Calculated properties

GGA-PBE predicts that lutetium yttrium chloride (LuYCl₆) in #5 has an E_f of -2.32 eV per atom.
the free ion's multiplets predicts that USeS in #62 has an effective paramagnetic moment μ_eff of the isolated f-electron ion at 300 K of 3.7 Bohr magnetons.
r²SCAN predicts that Li2GeTeO6 in R3 has a volume per atom of 9.4 A^3/atom.
r²SCAN gives tantalum tungsten carbide (Ta₃W₅C₇) in #123 a volume per atom of 11.1 A^3/atom.
r²SCAN gives Li3Ta2S4Cl in R-3m an E_f of -1.53 eV per atom.
r2SCAN+rVV10 predicts that NbReO6 in P-1 has a K0 of 72 GPa.
r²SCAN gives Ni2As in Cmc21 a mass density of 8.72 g/cm3, an atomisation energy per atom of 4.30 eV per atom and a density of states at the Fermi level of 0.34 per eV per atom.
r²SCAN gives uranium tantalum nitride (UTa₄N₅) in #166 a volume per atom of 11.3 A^3/atom.
GGA-PBE predicts that monoclinic Fe(SO₄)(OH) in #15 has an E_f of -1.22 eV per atom.
r2SCAN+rVV10 gives Cs₃TlV₂O₆F₂ in #164 an elastic shear modulus of 10 GPa and a Young's modulus of elasticity of 28 GPa.
GGA-PBE predicts that Mg2CrWO6 in R3 has a largest local moment of 2.64 Bohr magnetons, a magnetization of 0.43 T, an absolute DOS spin polarization at EF of 97 % and an energy advantage of parallel spin alignment over the best alternative arrangement of 6.6 meV per magnetic atom.
GGA-PBE gives cubic TlCdF₃ a mass density of 6.86 g/cm3, an E_hull (compound itself excluded from the hull) of 8 meV/atom and an atomisation energy per atom of 3.26 eV per atom. Measurements on it find a density of 7.309 g/cm³ (perovskite (cubic), 298 K, X-ray).
r2SCAN+rVV10 gives cesium platinum oxide (Cs₂PtO₂) in #71 a theoretical Eg (direct) of 1.48 eV.
r2SCAN+rVV10 gives copper gallium tin selenide (CuGaSnSe₄) in #82 an elastic shear modulus of 23.7 GPa and a Young's modulus of elasticity of 60 GPa.
r²SCAN gives manganese rhodium germanide (Mn₂RhGe₂) in #51 (remark: the magnetic order is undecided) a net magnetization of 0.00 μB per atom.
r2SCAN+rVV10 gives RbAu₂Br₆Cl in #9 an E_f of -0.60 eV per atom.
r²SCAN predicts that zinc-blende TlP has a mass density of 7.08 g/cm3, an atomisation energy per atom of 2.59 eV per atom and a density of states at the Fermi level of 0.006 per eV per atom.
PBEsol+DMFT at 600 K with a fixed double counting, paramagnetic predicts that titanium manganese germanide (TiMnGe) in #189 (double counting: fixed, kelvin: 600) has a band gap of the paramagnetic state from DMFT of 0.0 eV, a largest long-time local moment (z component, paramagnetic DMFT) of 2.1 Bohr magnetons and a maximum DMFT instantaneous local moment √⟨m_z²⟩ of 2.77 Bohr magnetons.
r2SCAN+rVV10 gives potassium titanium bromide (KTiBr₅) in #155 a mass density of 3.72 g/cm3, an E_hull (compound itself excluded from the hull) of 41 meV/atom and an atomisation energy per atom of 3.40 eV per atom.
r2SCAN+U gives lithium nickel iron oxide (LiNiFe₂O₄) in #1 a net magnetization of 0.88 μB per atom.
r²SCAN predicts that vanadium ruthenium phosphide (VRuP) in #189 has a K0 of 223 GPa.
HSE predicts that CsGeBr₂F in #8 has a theoretical electronic band gap of 2.90 eV.
r2SCAN+rVV10 predicts that Mn₃ScO₅H in #12 has a theoretical electronic band gap of 0.97 eV.
r²SCAN gives the Li-Sn compound Li₇Sn in #200 an E_f of -0.17 eV per atom.